Simulation summary

| Crystal | System | Theory | Remark | Result |
|---|---|---|---|---|
| metal-insulator-metal structure with W(110) electrodes and an amorphous Al₂O₃ dielectric | model's only Al atom bonded to three W, two O and one Al in the amorphous Al2O3 in a stack | PBEsol on r2SCAN geometries | atoms' shifts narrowly missed their lab check; one small model of the interface; the stack has a lower, rebuilt form; the shift's zero is unsure by a few tenths of an eV; the frozen core made Al's shifts 12% off in test molecules | initial-state Al 2p binding-energy shift (relative to the mean line 3 to 5.5 Å from the metal in the amorphous Al2O3) -0.86 eV |
| As-doped 2H-WS₂ (P63/mmc) with 1.56% of S sites substituted (5.7×10²⁰ cm⁻³) | bulk layered crystal, periodic array of neutral dopants, at the undoped r2SCAN+rVV10 lattice, no spin-orbit coupling | HSE06 on r2SCAN+rVV10 geometries | not checked against measurements | band velocity renormalization v/v_undoped at the Fermi surface (corrected for Brillouin-zone folding) 0.99; Bloch character of the unfolded band at the Fermi energy 87 %; contribution of arsenic orbitals to the band on the Fermi surface (FS) 3.2 %; percentage contribution of the replaced atom to the undoped band at the Fermi level 0.5 % |